{"compound": "ScMo", "space_group": "Fd-3m", "method": "r2SCAN meta-GGA", "E_f [eV/atom]": 0.2}
{"compound": "scandium(III) telluride (Sc2Te3)", "space_group": "Fddd", "system": "(012) surface plane", "method": "r2SCAN+rVV10", "surface energy [J/m²]": 0.6}
{"compound": "Er2PdGa3", "space_group": "Cm", "method": "r2SCAN meta-GGA", "mass density [g/cc]": 9.31, "E_compound − E_competing phases [meV/atom]": 25, "D(EF) [per eV per atom]": 0.39}
{"compound": "HfTi2N3", "space_group": "Immm", "method": "r2SCAN meta-GGA", "volume per atom [Å³ per atom]": 10}